First-principles data

The etch step (*O)SiF(CH3)2 + HCl(g) → *OH + SiClF(CH3)2(g) (HCl breaking the last Si-O back bond) on α-cristobalite SiO₂ cut along the (101) plane and hydroxylated to 4.9 Q³ Si–OH groups per nm² (supercell cross-section 1.63 nm²) was studied in HSE06-D3(BJ)//r2SCAN+rVV10, where its slab LUMO energy vs. vacuum after reaction, with any gas-phase product removed equals -1.44 eV.